DFT results

formula  system  method  remark  result
polar orthorhombic (Pca21) HfO2 with Si on 12.5% of the cation sites, with the dopants filling adjacent cation planes in turn, normal to the polar phase's a axis  stress-free, Hf28Si4O64 cell, single domain, axis 1 the long one and 3 along the polarization as counted from fluorite  r2SCAN meta-GGA  not checked against measurements  piezoelectric modulus d33 -1.3 pm/V; piezoelectric modulus d31 -4.2 pm/V; piezoelectric modulus d32 -1.2 pm/V; piezoelectric modulus d15 -4.0 pm/V; piezoelectric modulus d24 8.3 pm/V; thin-film piezoelectric coefficient d33,f along c, substrate-clamped -2.88 pm/V
a-SiO2 (4.1 OH/nm²)  reaction O-[C3H9Si]* + MoOF4 → O-MoOF3* + [C3H9Si]F at a full inhibitor layer of (dimethylamino)trimethylsilane (bound by SiMe3(NMe2) + H* → SiC3H9* + C2H7N; 2.8 per nm²), supercell area 1.45 nm², p_gas = 10 Pa  transition-state theory on HSE06-D3(BJ)//r²SCAN+rVV10  not checked against measurements; an unconfirmed saddle; one patch of a glass that a learned potential made; the separated products may be too high; the slab has a lower form; with estimated vibrations  log10(r_net / s⁻¹) per site at 250 °C, competing reactions neglected -8.5; log10(r_net / s⁻¹) per site at 400 °C, competing reactions neglected -6.8; log10(r_net / s⁻¹) per site at 550 °C, competing reactions neglected -5.7